Simulation summary

When the band of the Hf-Cl stretch of Cl bonded to Hf (mixed with the skeletal bend at Ge bonded to four O; the lower in wavenumber of 2 such; one mode per cell) at the reacting site after the step Ge-O-H* + HfCl4 → Ge-O-HfCl3* + HCl (earlier: GeCl4 binds at O-H and loses Cl as HCl, then H2O replaces the grafted group's Cl with OH, releasing HCl (three times)) on (101)-oriented alpha-cristobalite SiO2 with 4.9 Q3 Si-OH surface sites per nm² (1.6 nm² per periodic cell) is calculated with rev-vdW-DF2 (remark: the product may have lower forms), the mean bond length ⟨r⟩ of the stretching bonds is 2.432 Å.
When an O atom (bonded to 4 In; 3.59 Å from the defect) at interstitial H (charge +1; as a hydroxyl; nearest metals In at 2.4 Å, In at 2.4 Å, In at 2.5 Å, In at 2.7 Å and In at 3.5 Å) in amorphous In2O3 is calculated with r2SCAN (remark: such values missed their lab check; a learned potential made the glass; the structure isn't a minimum in HSE06), the ¹⁷O QCC (C_Q) is -1.95 MHz and the asymmetry parameter η of the electric field gradient tensor is 0.76.
When zinc blende Al0.67Sc0.33N with Si on 2.08% of the cation sites and C on 2.08% of the anion sites (stress-free, one quasi-random Al31Sc16SiCN47 cell) is calculated with r2SCAN (remark: not checked against measurements), the unit-cell edge length a is 4.537 Å.
We ran r²SCAN+rVV10 on a free-standing (100) film of 6 cation layers cut from non-polar orthorhombic (Pbcn) ZrO2 (indexed on a 5.0 × 5.6 × 5.2 Å cell, with 1 HF taken up on each face per 29 Å² cell) (remark: not checked against measurements; the Pbcn crystal isn't quite a minimum) and found that its surface stress f_xx (x along the 5.18 Å cell edge, tensile > 0) is 1.43 N/m, its in-plane surface stress normal to the 5.18 Å lattice vector (positive = tensile) is 8.14 N/m and its unsigned shear surface stress along the cell's 5.18 Å side is 0.00 N/m.
When the etch step (*N)3Si(OH) + H2O(g) → (*N)2Si(OH)2 + *NH (H2O breaking the Si-N back bond, with a neighbouring group of the surface as the proton's relay) on β-Si3N4(10-10) with 4.5 NH2 and 4.5 NH per nm² (1.32 nm² cell) is calculated with r²SCAN+rVV10, the slab valence band maximum (VBM) including surface states, relative to vacuum, before reaction is -4.98 eV, the LUMO level of the slab before the etch step (E_vac = 0) is -0.76 eV and the Δμ_z per cell (surface with adsorbed products − initial surface, z pointing out of the surface) is -0.12 e Å.
We ran r2SCAN on an O vacancy in amorphous In-Ga-Sn-Zn oxide (In:Ga:Sn:Zn = 2:1:1:2) (site-averaged) (remark: a learned potential made the glass; probably too shallow; leaves out levels buried in the valence band, so may be too shallow; some of its traps are shallow in r2SCAN, and may ionise in a larger cell) and found that its occupied defect Kohn–Sham eigenvalue relative to the CBM, charge 0 is -0.57 eV.
When a Zn atom (bonded to 4 O at 1.93 to 2.04 Å) in a-In-Zn-O (cation ratio In:Zn = 2:1) (no defects, quench #8) is calculated with HSE06 on r²SCAN geometries (remark: such values missed their lab check; a learned potential made the glass), the ⁶⁷Zn quadrupole coupling C_Q (eQV_zz/h) is 33.1 MHz.
When the complex formed by S at the N position and interstitial H in α-GaN (spin-polarized, total moment 1 μB at charge state +1 and 0 μB at charge state 0, not the lowest-energy structure but a metastable one at charge state +1) is calculated with HISS (remark: one charge is never the lowest (negative U); the pair isn't bound at some charges; such values missed their lab check), the vertical emission energy for recombination of a conduction band electron with the defect in charge state +1 is 1.19 eV, the vertical defect-to-conduction-band transition energy, initial charge 0 is 3.37 eV, the vertical emission energy for radiative capture of a hole by the defect in charge state 0 is 0.69 eV and the vertical photoionization energy for hole emission from charge state +1 is 2.87 eV.
We ran LAK on r²SCAN geometries on a Ga atom (bonded to 4 O; 2.61 Å from the defect) at interstitial H (charge -1; as a hydroxyl; nearest metals In at 2.5 Å, In at 2.6 Å, Ga at 2.6 Å, In at 2.6 Å and In at 2.8 Å) in amorphous In-Ga-Zn oxide (In:Ga:Zn = 3:2:1) (remark: such values missed their lab check; a learned potential made the glass; it may ionize in a larger cell; metals trap two of the electrons, and in HSE06 such forms are almost never as stable as charge +1) and found that its ⁷¹Ga quadrupole coupling constant (C_Q) is 17.7 MHz.
We ran ωB97M-V/SMD//B3LYP-D4 with 12 explicit outer waters and a learned potential's vibrations on the aqueous conversion of [Zn(H2PO4)3(H2O)3]⁻ (octahedral, singlet, ligand bound by 2 phosphoryl O and 1 phosphoryl OH, protonated at coordinated phosphoryl O and phosphoryl O ×5) to [Zn(H2PO4)3(H2O)]⁻ (tetrahedral, singlet, ligand bound by 3 phosphoryl O, protonated at phosphoryl O ×6) (balanced by liquid water; ligand, in any protonation state: phosphate) (remark: not checked against measurements; unsure by about 10 kJ/mol) and found that its standard Gibbs free energy change at 25 °C is 12.0 kJ/mol.
We ran ωB97X-D3(BJ) on the transition state of the gas-phase reaction MoH2Cp2 + Si(OH)(CH3)(OSiH3)2 → MoH(OSi(CH3)(OSiH3)2)Cp2 + H2 (singlet path; second reactant: a molecular model of a silanol beside a methyl; surface modeled: a low-k organosilicate) and found that its d(H–H) of the forming bond is 0.80 Å and its Mayer bond order of the forming H-H bond is 0.76.
We ran r²SCAN+rVV10 on a gain peak (mostly the O-H stretch of hydrogen-bonded OH bonded to two Hf; the higher in wavenumber of 2 such) in the infrared difference spectrum (after less before, reacting groups only, field normal to the surface, 20 cm-1 line width) of the step O-H* + (O)2HfCl2* → (O)3HfCl* + HCl (earlier: HfCl4 binds at O-H and loses Cl as HCl, then the grafted group loses Cl as HCl to another O-H; one surface proton had also moved) on hydroxyl-covered monoclinic HfO2(001) with 7.6 bridged OH groups per nm² (1.1 nm² per periodic cell) (remark: such values missed their lab check in r2SCAN+rVV10; the product may have lower forms) and found that its vibrational frequency in the harmonic approximation is 3487 cm^-1.
When Re at the Al position in sapphire (Al2O3) (net spin moment: 2 μB for charge 0, 1 μB for charge -1) is calculated with DD-r²SCAN (remark: such barriers missed their lab check, and real ones can be far lower), the classical barrier to electron trapping by the defect in charge state 0, from configuration-coordinate curves is 0.88 eV and the Marcus barrier for electron capture in charge state 0 is 0.67 eV.
We ran LAK on r²SCAN geometries on F-43m InP containing 6.1×10²⁰ cm⁻³ of Ti_In defects (3.12% of In sites) (q = 0 dopants in a periodic supercell, undoped-host r2SCAN+rVV10 lattice parameters, -42m site symmetry, scalar-relativistic) (remark: not checked against measurements; another form is close in energy, and other methods may prefer it) and found that its total moment μ_tot per dopant is 1 μ_B, its magnetic moment of the titanium atom is 0.82 μ_B and its magnetic moment on the atoms neighboring Ti is -0.08 μ_B.
When a substitutional Y dopant in C (Fd-3m) (net spin moment: 0 μB for charge +1, 1 μB for charge 0) is calculated with HSE06 (remark: the spin is unsure; may be a broken-symmetry spin state), the mass-weighted structural difference ΔQ = (Σ m_i ΔR_i²)^½ between charge states +1 and 0 is 0.34 amu^½ Å and the largest atom displacement on changing charge state, +1/0 is 0.03 Å.
We ran r²SCAN on HSE06 geometries on a substitutional Co dopant in Ge-I (at the measured lattice, charge 0, spin 1/2, about C3v symmetry, nucleus: Ge with 4 Ge at 2.45 to 2.47 Å, 3.97 Å from the atom with the most spin, mean of 6 alike) (remark: may be spin-contaminated) and found that its net spin within the atom's Voronoi cell is -0.014 electrons.
When Mg on B's site next to Si on B's site in h-BN (P63/mmc) (at the measured lattice, charge +1, spin 1/2, about C1 symmetry, nucleus: B with 3 N at 1.44 to 1.45 Å, 1.44 Å from the atom with the most spin) is calculated with r²SCAN on HSE06 geometries (remark: in a test radical the isotropic part was over 25% off the all-electron value), the ¹¹B isotropic HFCC is -19.0 MHz and the A_dip(¹¹B) (A∥ = A_iso + 2A_dip) is 4.69 MHz.
We ran r²SCAN+rVV10 with HSE06 band edges on interstitial K in Al2SbAs (P-4m2) (an ordered alloy, with the pure elements as reservoirs) (remark: a lower state may be missing; not checked against measurements) and found that its defect formation energy at mid-gap is 1.49 eV and its stable charge state q at midgap E_F is 1 e.
When an O vacancy near the interface of SiO2 on strain-relaxed Si0.25Ge0.75(001) (2.9 Å from interface 2 in a-SiO2, coordinated by 2 Si) is calculated with HSE06 (remark: one site in one model), the total spin magnetization in charge state +1 is 1 μ_B, the minimum Si–Si distance across the vacancy (q = +1) is 3.81 Å and the Hirshfeld spin on the main spin-bearing atom, Si, q = +1 is 0.64 μ_B.
We ran RPBE on r²SCAN geometries on vacancy-mediated Y diffusion in Ti2N (P42/mnm) (substitutional on the Ti site, paired with a Ti vacancy, chemical potentials limited by the elemental phases or spontaneous vacancy formation, competing compounds neglected) (remark: the same calculation in r2SCAN missed its lab check; diffusion in real samples may be far faster) and found that its activation energy of diffusion with equilibrium vacancies, Ti-rich is 5.42 eV and its activation energy of diffusion with equilibrium vacancies, N-rich is 3.65 eV.
We ran HSE06 on interstitial O in ordered Hf0.5Zr0.5O2 (Pc) (net spin moment: 1 μB for charge -1, 0 μB for charge -2) (remark: one charge is never the lowest (negative U)) and found that its mass-weighted structural difference ΔQ = (Σ m_i ΔR_i²)^½ between charge states -1 and -2 is 3.40 amu^½ Å and its largest atom displacement on changing charge state, -1/-2 is 0.31 Å.
When Ca at the Ti position in rhombohedral TiBaO3 is calculated with r²SCAN with HSE06 band edges (remark: a further charge may be stable), the q_max (stable charge states) is 0.00 e and the lowest charge state that is stable is -2 e.
When an O atom (neighbours Ga at 1.85 Å (which has 5 O), Ga at 1.89 Å (5 O), Zn at 2.18 Å (4 O); 2.87 Å from the defect) at an O vacancy holding one H (charge -1; as H on metal; the missing O was bonded to 1 In, 1 Ga and 1 Zn; nearest metals In at 1.8 Å, Zn at 2.1 Å, Ga at 2.3 Å, In at 3.2 Å and In at 3.3 Å) in amorphous indium gallium zinc oxide with an atomic ratio of In:Ga:Zn = 2:3:1 is calculated with HSE06 ΔSCF on r²SCAN geometries (remark: not checked against measurements; a learned potential made the glass; it may ionize in a larger cell; metals trap two of the electrons, and in HSE06 such forms are almost never as stable as charge +1; includes a lasting rearrangement of the glass; without the cell's charged background, about 0.2 eV higher per unit of positive charge), the oxygen 1s core-level binding energy minus its mean value in the film without defects is -0.32 eV.
When a shorted capacitor of wurtzite Ga0.67Sc0.33N (0001) between Mo(110) electrodes (8 cation planes thick, ordered alloy with zigzag chains of the rarer cation, bcc Mo strained to fit the film, single domain) is calculated with r²SCAN+rVV10 (remark: the same calculation in HSE06 missed its lab check; the electrode is strained by up to 5.2%; an interface reacted), the n-type SBH (polarization away from the interface) is 1.30 eV, the n-type SBH (polarization into the interface) is 1.43 eV, the p-type Schottky barrier with polarisation pointing away from the interface is 2.16 eV and the Φ_p (P pointing toward the interface) is 2.03 eV.